Calculated properties

Crystal	System	Functional	Remark	Result
bare W(110) slab	C atom (bonded to H and 2 C, and to 2 W of the surface; C-C 1.44 to 1.45 Å, C-surface W 2.56 to 2.57 Å) of intact adsorbed PhSH, adsorbate coverage of 0.88 per nm²	r2SCAN ΔSCF on r2SCAN+rVV10 geometries	not checked against measurements; at best metastable, as a reacted form is lower	core-level C 1s binding-energy shift (relative to C bonded to H and 2 C in gaseous PhSH, 1.39 and 1.39 Å from its heavy neighbours, after adding the adsorbate-free surface's work function) -0.75 eV; initial-state part of the C 1s shift (relative to C bonded to H and 2 C in gaseous PhSH, 1.39 and 1.39 Å from its heavy neighbours, after adding the adsorbate-free surface's work function) 1.96 eV; final-state (screening) part of the C 1s shift (relative to C bonded to H and 2 C in gaseous PhSH, 1.39 and 1.39 Å from its heavy neighbours, after adding the adsorbate-free surface's work function) -2.71 eV
amorphous SiO2 with 4.1 OH per nm²	WF6 adsorbed on a full inhibitor layer of acetic acid (bound by AcOH + OH* → C2H3O2* + H2O; 3.4 per nm²), 1.45 nm² cell	ωB97M-V//r2SCAN+rVV10	not checked against measurements; one patch of a glass that a learned potential made; the slab has a lower form	adsorption energy of the intact molecule, negative when bound -0.43 eV